We ran optB86b-vdW on NaBiPoI$_2$ (R3m) and found that its magnetic moment is 0.00 μB per atom.

When ZnThSnBr$_8$ (I$\bar{4}$) is calculated with r2SCAN, the calculated least direct gap is 3.43 eV.

When Mn$_2$VPN$_4$ (P2$_1$) is calculated with r2SCAN, the spin polarisation of a current along its best direction is 0.0 %, the largest altermagnetic splitting is 0.00 eV, the mean altermagnetic splitting is 0.000 eV and the lead of the best altermagnetic order over the best other is -13.7 meV per magnetic atom.

When Mo$_2$Fe$_3$As (P6$_3$/mmc) is calculated with r2SCAN, the formation energy is -0.02 eV per atom.

We ran r2SCAN on AgBaF$_4$ (Cmc2$_1$) and found that its volume is 16.8 Å³ per atom.

We ran r2SCAN on Y$_{13}$Ni$_6$ (Im$\bar{3}$) and found that its density is 5.16 g/cm³, its energy above competing phases is 64 meV/atom, its cohesive energy is 4.47 eV/atom and its states at Fermi level is 1.09 per eV per atom.

When BaNi$_4$O$_8$ (P$\bar{3}$m1) is calculated with r²SCAN+U, the density is 4.85 g/cm³ and the energy above competing phases is 72 meV/atom.

When BeAlBO4 (R3) is calculated with PBE0, the magnetic moment is 0.00 μB per atom.

When Sr(OH)$_2$·H$_2$O (Pc) is calculated with r²SCAN+rVV10, the lowest optical vibration at Γ is 50 cm⁻¹ and the highest vibration at Γ, with the longitudinal shift is 3748 cm⁻¹.

When Ru$_2$TiSb (I4/mmm) is calculated with r2SCAN, the shear modulus is 100 GPa and the Young's modulus is 261 GPa.

When FeRhF$_6$ (R$\bar{3}$) is calculated with HSE06, the band gap by HSE06 is 3.07 eV.

We ran r2SCAN on Ca$_2$Fe$_2$RuO$_8$ (C2) (remark: the magnetic order is undecided) and found that its largest atomic moment is 3.84 μB, its magnetisation is 0.00 T and its lead of parallel spins over the best other order is -55 meV per magnetic atom.

When Cs$_2$CuO$_3$ (C2/c) is calculated with r²SCAN+rVV10, the formation energy is -0.91 eV per atom.

We ran r2SCAN on YCr$_2$Ge$_2$ (I4/mmm) and found that its volume is 18.1 Å³ per atom.

When VAuAl (P63/mmc) is calculated with r2SCAN, the calculated band gap is 0.00 eV.

We ran vdW-DF3-opt2 on Bi$_3$IrS$_6$ (R3) and found that its calculated band gap is 0.68 eV.

We ran PBE on LiCaGe$_2$ (Pnma) and found that its density is 3.74 g/cm³, its energy above competing phases is -13 meV/atom, its cohesive energy is 3.26 eV/atom and its states at Fermi level is 0.34 per eV per atom.

We ran LDA on Ba$_2$NdBiO$_6$ (P2$_1$/c) (compare: mixture) (remark: 4f levels left out) and found that its volume in LDA is 16.00 Å³ per atom and its formation energy in LDA is -2.674 eV per atom.

We ran HSE06 on CsAtF (I4/mmm) and found that its calculated least direct gap is 2.34 eV.

We ran r²SCAN+U on NbV$_2$O$_6$ (Pc) and found that its volume is 10.7 Å³ per atom.

We ran r2SCAN on TiCrP (P-62m) and found that its largest atomic moment is 0.46 μB, its magnetisation is 0.09 T, its size of the spin polarisation at Fermi level is 59 % and its lead of parallel spins over the best other order is 5 meV per magnetic atom.

When TlCuSe (P4/nmm) is calculated with HSEsol, the volume is 22.5 Å³ per atom.

We ran r²SCAN+rVV10 on KAuI2 (I4/mcm) and found that its calculated band gap is 3.03 eV.

When BaCa2(O2)3 (P63/mcm) is calculated with DD-r²SCANH with spin-orbit coupling, the excess of the least direct gap over the band gap by DD-r2SCANH is 0.00 eV.